According to r²SCAN+rVV10, the reaction Ge-O-H* + SiH(NMe2)3 → Ge-O-SiH(NMe2)2* + HNMe2 (next cycle's ligand exchange; following O-H* + GeCl4 → O-GeCl3* + HCl and then O-GeCl3* + H2O → O-GeCl2(OH)* + HCl and then O-GeCl2(OH)* + H2O → O-GeCl(OH)2* + HCl and then O-GeCl(OH)2* + H2O → O-Ge(OH)3* + HCl; the grafted Ge is bonded to one O of the surface) on low-cristobalite SiO2(101) carrying 4.9 single (Q³) SiOH groups per 100 Å² (1.63 nm² cell) has a vibrational zero-point contribution to the energy barrier from the adsorbed state of 0.06 eV, a zero-point energy correction to the transition-state energy relative to the separated reactants of 0.09 eV, a zero-point vibrational energy (ZPVE) correction to the adsorption energy prior to reaction of 0.03 eV and a ZPE correction to the reaction energy from separated reactants to separated products of -0.01 eV.

According to r²SCAN+rVV10, the etch step (*N)2(*NH)GeF + HF(g) + H2O(g) → (*N)2GeF2···*NH2 + H2O(g) (HF adding across the Ge-N back bond (to *NH), with H2O as the proton's relay; Ge in place of the reacting Si atom) on β-Si3N4(0001) slab capped with 6.0 NH2/nm² and 6.0 NH/nm² (1.50 nm² cell) (remark: a proton is already shared or passed in the adsorbed state) has a zero-point energy term ΔZPE in the reaction barrier from the adsorbed state of -0.14 eV and a zero-point energy correction to the co-adsorption energy of the two reactant molecules of 0.22 eV.